Computed values

crystal	case	theory	remark	quadrupole coupling C_Q of ¹⁷O [MHz]
InGaZnO4 (amorphous, low density, 5.53 g/cm³)	O atom (bonded to 1 In and 2 Ga; 3.48 Å from the defect) at an O vacancy holding two H (charge +2; as one H on metal and a hydroxyl; the missing O was bonded to 2 In and 1 Zn; nearest metals In at 2.1 Å, In at 2.1 Å, Zn at 2.6 Å, Zn at 3.6 Å and Zn at 3.6 Å)	LAK on r2SCAN geometries	such values missed their lab check; a learned potential made the glass	5.15